formula, space group, system, theory, frequency at which the normalised accumulated lattice thermal conductivity reaches 50% [1/cm], frequency at which the normalised accumulated lattice thermal conductivity reaches 90% [1/cm]
ST12 Ge, -, calculated at 600 K, r2SCAN, 41, 87
Ba4O3, P-43m, at 300 K, r2SCAN+rVV10, 39, 78
In₃NO₃, "R3̄m, No. 166", calculated at 300 K, r2SCAN, 54, 121
Sr2Ga2S5, Pbca, at 300 K, r2SCAN, 34, 70
H₂HfTe, "R3m, No. 160", calculated at 300 K, r2SCAN, 67, 123
orthorhombic BeN₂Si, -, calculated at 600 K, r2SCAN, 217, 502
Ba₂Cu₂O₁₀PtSrY₂, "C2/m, No. 12", calculated at 300 K, r2SCAN, 53, 230
zinc cobalt fluoride (ZnCo₃F₈), "C222, No. 21", calculated at 300 K, r2SCAN+U, 54, 152
ZrO2, Pca21, at 300 K, r2SCAN, 85, 278
aluminum titanium oxide (Al₂TiO₅), "Cmc2₁, No. 36", calculated at 300 K, r2SCAN, 70, 312
Mg₂P₂Se₆, "R3̄, No. 148", calculated at 300 K, r2SCAN+rVV10, 46, 82
cementite-type Pd₃Si, -, calculated at 300 K, r2SCAN, 56, 138
CaNb2O6, Pbcn, at 300 K, r2SCAN, 67, 228
potassium manganese sulfide (K₂Mn₃S₄), "P2/c, No. 13", calculated at 300 K, r2SCAN, 44, 139
rhombohedral BaO₃Ti, "R3m, No. 160", calculated at 300 K, r2SCAN, 74, 334
CaIn2SnO6, R3, at 600 K, r2SCAN, 60, 147